First-principles data

At the LDA level, CrAgO₂ (No. 12) (-1.5% isotropic strain within the (010) plane) shows a net magnetic moment μ of 0.00 Bohr magnetons per atom.

According to TPSS, AlGa₂InSb₄ (No. 25) (remark: doubtful: the gap is so narrow that the bands may be inverted) has an effective mass of electrons of 0.02 mₑ.

At the PBEsol level, Zr₃HfO₈ (No. 121) (P = 6 GPa) shows an effective mass of electrons of 0.76 mₑ.

At the PBEsol level, Cd2InVO6 (C2/m) shows a shortest In–X distance (X in the first shell) of 2.137 Å and a first-shell In bond distance (max.) of 2.200 Å.

At the PBE level, LiCa₂Ge (No. 216) (remark: without LO-TO splitting) shows a highest phonon wavenumber at q = 0 (without LO–TO splitting) of 264 cm-1.

According to PET-MAD-S 1.6 (machine-learned potential), AlInAsSb (No. 160) (using the InGaAsSb cell parameters) has a G_VRH of 25.04 GPa, an E_VRH of 65.09 GPa, a C11 of 93.82 GPa, a C12 of 37.88 GPa, a C13 of 30.53 GPa and a C33 of 101.8 GPa.

According to PBE, AlCd (No. 166) (using the MgAl cell parameters) (remark: without LO-TO splitting) has a highest phonon wavenumber at q = 0 (without LO–TO splitting) of 227 cm-1.

At the PBEsol level, Co₃Pd₃FeMn (No. 38) shows a mass density of 10.02 g/cm³, an average nearest-neighbour interatomic distance of 2.533 Å, a cell length a of 3.713 Å, a b-axis lattice constant of 7.400 Å, a lattice parameter c of 7.321 Å and an average distance from the Co site to its 12 nearest neighbors of 2.605 Å.

According to PBEsol, TaCrC₂ (No. 166) (AFM, alternating (101̄1) planes) has a net magnetic moment μ of 0.00 Bohr magnetons per atom.

At the SevenNet-0 (machine-learned potential) level, TiVCu3Cd3 (P4mm) (remark: doubtful: it relaxed to a cell whose proportions differ from the given one's by over 8%) shows a bulk modulus K of 92 GPa.

At the PBEsol level, CuTe (No. 216) shows a C44 of 11.63 GPa, a ν (Hill average) of 0.450, a longitudinal sound velocity vl (polycrystalline) of 3.378 km/s, a transverse sound velocity vt of the polycrystalline aggregate of 1.020 km/s and a Debye characteristic temperature from elastic data of 119.4 K.

According to PBE, B2 WTa has a bulk modulus K of 247 GPa.

According to B3LYP, AlScN₂ (No. 12) has a computed lowest direct band-gap energy E_dir of 3.344 eV.

At the SevenNet-l3i5 (machine-learned potential) level, tetragonal rutile SnO₂ ((001)-plane biaxial strain: +2%, cell clamped out of plane) shows an energy difference ΔE with respect to the unstrained lattice of 10.32 meV per atom and a mean biaxial stress (tension positive) of 6.190 GPa.

At the rVV10 level, Cd2FeClBr5 (P3m1) (-2.25% biaxial strain in the (0001) plane, other dimensions held) shows an average nearest-neighbour interatomic distance of 2.715 Å, a shortest Cl–X distance (X in the first shell) of 2.668 Å and a first-shell Cl bond distance (max.) of 2.668 Å.

At the PBEsol level, WLa₂O₆ (No. 121) (-1% isotropic strain within the (001) plane) shows a cell length a of 4.213 Å, a lattice parameter c of 16.39 Å, a mass density of 6.366 g/cm³, an average nearest-neighbour interatomic distance of 2.059 Å, a shortest W–X distance (X in the first shell) of 1.788 Å and a first-shell W bond distance (max.) of 1.788 Å.